First-principles data

1. HfSeTe [P3m1], sheet, 4L: LDA density of states N(E) averaged over approximately EF ± 0.2 eV 0.233 states/eV per atom
2. Pd2Si [P-62m], (10-10) surface, 22.4 Å film: PBE density of states N(E) averaged over approximately EF ± 0.2 eV 0.215 states/eV per atom
3. Ta2Nb2BC [P-3m1], (10-10) face, thickness t = 8.1 Å: rev-vdW-DF2 density of states N(E) averaged over approximately EF ± 0.2 eV 0.785 states/eV per atom
4. CoSnCl6 [R3], sheet, 1 layer thick: rev-vdW-DF2 density of states N(E) averaged over approximately EF ± 0.2 eV 0.827 states/eV per atom, near-EF spin polarization -99.90 %, maximum spin magnetic moment on a single atom 2.465 Bohr magnetons
5. orthorhombic PtSi, (001) face, thickness t = 11.8 Å: PBE density of states N(E) averaged over approximately EF ± 0.2 eV 0.288 states/eV per atom
6. SrZn2AsSb [P3m1]: r2SCAN density of states N(E) averaged over approximately EF ± 0.2 eV 0.018 states/eV per atom
7. B20 NiSi [P213], (001) face, thickness t = 6.7 Å: r2SCAN density of states N(E) averaged over approximately EF ± 0.2 eV 0.352 states/eV per atom
8. TiSnSe4 [P2/m]: LDA (VWN) density of states N(E) averaged over approximately EF ± 0.2 eV 0.310 states/eV per atom
9. TiNbO4 [Cmmm]: PBEsol density of states N(E) averaged over approximately EF ± 0.2 eV 0.575 states/eV per atom
10. BaCr2As2 [I4/mmm], (101) face, thickness t = 3.8 Å: LDA (remark: not the ground state) density of states N(E) averaged over approximately EF ± 0.2 eV 0.519 states/eV per atom, near-EF spin polarization -0.98 %, maximum spin magnetic moment on a single atom 3.705 Bohr magnetons
11. NbWMo2 [Cmmm], (010) face, thickness t = 9.0 Å: PBEsol density of states N(E) averaged over approximately EF ± 0.2 eV 0.762 states/eV per atom
12. MgPb [C2/m], (100) face, thickness t = 16.4 Å: LDA (remark: doubtful) density of states N(E) averaged over approximately EF ± 0.2 eV 0.413 states/eV per atom